First-principles data

compound; symmetry; case; functional; electron work function [eV]; measured
Pt₃Se₄(0001) surface; R3̄m, no. 166; terminated by Se over Pt; r²SCAN+rVV10; 5.19; -
face-centered cubic Pb(110) surface; -; terminated by Pb over Pb; r²SCAN; 3.78; Pb (Fm-3m): work function 4.18 eV